Computed values

We ran r²SCAN with spin-orbit coupling on BiTa2O6F (Imma) and found that its r2SCAN Rashba fraction of the CBM spin texture is 0.00 % and its valley splitting energy at the top of the valence band with the r2SCAN meta-GGA is 0.000 meV.